| compound | symmetry | case | method | density of states within about 0.2 eV of the Fermi level [states/eV per atom] |
|---|---|---|---|---|
| Mn1 V10 | C2/m | (1 0 0) slab, 13.7 Å film | r2SCAN | 1.303 |